DFT results

The (010) surface of Mg2ZnO3 [Immm] (4.2 Å film) was studied in rigid-ion Morse (force field), where its surface formation energy equals 1.1 J m⁻².
a HfMoSi(0 0 1) slab [#62] (12.2 Å slab) was studied in PET-OMAD-S (machine-learned potential), where its surface formation energy equals 2.6 J m⁻².
a Fe2PtNi(1 1 0) slab [#47] (4.2 Å slab) was studied in WC (remark: doubtful: it includes the strain energy of another functional's geometry), where its surface formation energy equals 2.4 J m⁻².
Within PBEsol, a ZrTi2N3(0 0 1) slab [#71] (4.6 Å slab) (remark: doubtful: it includes the strain energy of another functional's geometry) is found to have a surface formation energy of 3.3 J m⁻².
Within PET-OMat-S (machine-learned potential), a NiAl2(0 1 0) slab [#11] (5.6 Å slab) is found to have a surface formation energy of 1.1 J m⁻².
Within MACE-MPA-0 (machine-learned potential), a TiVCo2Si2(0 1 0) slab [#11] (7.2 Å slab) is found to have a surface formation energy of 2.6 J m⁻².
Within PBEsol, the (001) surface of MoRuNi [C2/m] (12.0 Å film) is found to have a surface formation energy of 3.3 J m⁻².
The (001) surface of MoGe [P213] (9.9 Å film) was studied in PBE (remark: doubtful: it includes the strain energy of another functional's geometry), where its surface formation energy equals 1.7 J m⁻².
Within PET-OMat-S (machine-learned potential), a MgNiO2(10-10) slab [#166] (5.2 Å slab) is found to have a surface formation energy of 2.2 J m⁻².
a TaCo2Ag(1 1 0) slab [#225] (4.3 Å slab) was studied in PET-OMat-S (machine-learned potential), where its surface formation energy equals 1.7 J m⁻².
Within PBEsol, the (100) surface of Ni2CuSn [Ama2] (4.2 Å film) is found to have a surface formation energy of 1.4 J m⁻².
Within PBE, an ordered Ga0.25Al0.75N(0 1 0) slab [#8] (4.7 Å slab) is found to have a surface formation energy of 2.2 J m⁻².